HSE06 hybrid DFT predicts that P on Si's site next to a vacancy of C in 3C-SiC in F-43m (3C polytype, charge +2, spin 1/2, about C3v symmetry, nucleus: Si with 4 C at 1.87 to 1.91 Å, 3.03 Å from the atom with the most spin, mean of 3 alike) (remark: the isotropic part lacks core polarization) has a ²⁹Si a_iso of -19.0 MHz and a ²⁹Si anisotropic HFCC A_aniso (A∥ = A_iso + 2A_aniso) of -3.23 MHz.

HSE06 hybrid DFT gives Zn on Si's site next to interstitial Co in diamond cubic Si in Fd-3m (charge 0, spin 1/2, about Cs symmetry, nucleus: Si with 3 Si at 2.33 to 2.37 Å, 1 Zn at 2.44 Å and 1 Co at 2.64 Å, 2.64 Å from the atom with the most spin, mean of 2 alike) (remark: the ground state is unsure; may be spin-contaminated; the isotropic part lacks core polarization) a ²⁹Si a_iso of -16.8 MHz and a ²⁹Si anisotropic HFCC A_aniso (A∥ = A_iso + 2A_aniso) of 4.92 MHz.

r²SCAN on HSE06 geometries predicts that a Se substitutional on N in β-Si3N4 (charge -2, spin 1/2, on the N site with 3 Si at a mean 1.74 Å, about C1 symmetry, nucleus: Si with 3 N at 1.78 to 1.85 Å and 1 Si at 2.45 Å, 3.03 Å from the atom with the most spin) (remark: this charge is never the stable one; the isotropic part lacks core polarization) has a ²⁹Si a_iso of 15.2 MHz and a ²⁹Si anisotropic HFCC A_aniso (A∥ = A_iso + 2A_aniso) of -10.1 MHz.

r²SCAN on HSE06 geometries gives Hf on Si's site next to Zr on Si's site in alpha-quartz SiO2 in P3221 (charge +1, spin 1/2, about C1 symmetry, nucleus: Si with 4 O at 1.60 to 1.62 Å, 3.28 Å from the atom with the most spin) (remark: the isotropic part lacks core polarization) a ²⁹Si a_iso of 1.88 MHz and a ²⁹Si anisotropic HFCC A_aniso (A∥ = A_iso + 2A_aniso) of -0.42 MHz.

PBEsol on HSE06 geometries predicts that a N substitutional on O paired with a Ti substitutional on Hf in hafnon (HfSiO4) (charge 0, spin 1/2, about Cs symmetry, nucleus: Si with 3 O at 1.62 to 1.63 Å and 1 N at 1.73 Å, 1.73 Å from the atom with the most spin) (remark: the isotropic part lacks core polarization) has a ²⁹Si a_iso of 29.0 MHz and a ²⁹Si anisotropic HFCC A_aniso (A∥ = A_iso + 2A_aniso) of 1.06 MHz.